With r2SCAN, we obtain for SrCaZnSi3 (space group Fmmm) an electric field gradient V$_{zz}$ at Sr of 0.42 ×10²¹ V/m², an asymmetry parameter η of the Sr EFG tensor of 0.37, an unsigned quadrupole coupling constant (QCC) of Sr of 3.06 MHz, a highest-frequency Sr NQR line of 0.505 MHz, an electric field gradient V$_{zz}$ at Ca of 0.47 ×10²¹ V/m² and an asymmetry parameter η of the Ca EFG tensor of 0.28.